Computed values

Crystal  System  Functional  Bader charge of Si (one atom 1.2 Å from the defect's centre) [e]  Bader charge of Si (one atom 1.9 Å from the defect's centre) [e]  Bader charge of Si (one atom 2.2 Å from the defect's centre) [e]  Bader charge of O (one atom 2.4 Å from the defect's centre) [e]  Bader charge of N (one atom 2.5 Å from the defect's centre) [e]  Bader charge of N (mean over 2 atoms 2.7 Å from the defect's centre) [e]
sinoite (disilicon dinitride oxide)  F_O-O_N associate, charge -2  r2SCAN  2.70  1.88  1.83  -1.61  -2.26  -2.30